According to rev-vdW-DF2, CHCCCH2CHC adsorbed on the Ir(111) surface has a shortest C–Ir bond length between adsorbate and surface of 2.00 Å and a maximum C-C bond length within the adsorbate of 1.53 Å.